Simulation summary

monoclinic hafnium oxide [P2₁/c], magnesium–zirconium complex (MgHf–ZrHf) by r²SCAN -> metastable charge-state transition level (0/1−) referenced to the VBM 0.59 eV, metastable charge-state transition level (1−/2−) referenced to the VBM 0.33 eV